Calculated properties

* C4H20B4Cl2N2O6 (space group P-1, no. 2), +2.4% strain applied along the [010] axis: HSE06+D3 lattice constant a 5.198 Å, lattice constant b 8.765 Å, lattice constant c 9.181 Å, density 1.408 g/cm³, mean distance to the nearest neighbour 1.152 Å, shortest distance from H to its first shell of neighbours 0.981 Å
* ordered Al0.25In0.125Ga0.625As0.875Sb0.125 (space group Pm, no. 6), +1% strain applied along the [001] axis: HSE06 (remark: doubtful: the result may owe much to the strain of another method's geometry) computed smallest direct gap 0.300 eV
* CaRuPb2O6 (space group R-3, no. 148), +3% strain applied along the [1-100] axis: r2SCAN net moment 0.20 μB per atom
* ZrIr3Ge2Si2 (space group Pm, no. 6): r2SCAN mean distance from the Ir site to its first shell of neighbours 2.643 Å
* VMn4Mo5 (space group P4/mmm, no. 123): HSE06 computed band gap 0.00 eV
* Nb2Ti4Mo3 (space group P-3m1, no. 164): r2SCAN density of states within about 0.2 eV of the Fermi level 1.392 states/eV per atom
* Al5N3PSb (space group R3m, no. 160): HSE06 (remark: doubtful: it includes the strain energy of another functional's geometry) energy of formation -0.77 eV per atom
* CoRh6Ag (space group P4/mmm, no. 123): PBEsol+DMFT (remark: not the ground state) largest lasting moment of a d shell in the paramagnet 1.233 μB, largest instantaneous moment of a d shell 1.845 μB, mass enhancement of the quasiparticles 1.691
* NbSbTe (space group P4/nmm, no. 129), constrained to the PuSbTe lattice: r2SCAN density of states within about 0.2 eV of the Fermi level 1.018 states/eV per atom
* Ga2B3N3P2 (space group I-4m2, no. 119), at a pressure of 3 GPa: HSE06 computed band gap 0.00 eV
* 3R-MoSe2 (space group R3m, no. 160), -1% strain applied along the [0001] axis: LAK mean electron mass 0.58 electron masses [observed: MoSe2 (P63/mmc): electron mass 0.8 m_e (monolayer)]
* CdGa2 (space group I4/mmm, no. 139): WC energy of formation 0.03 eV per atom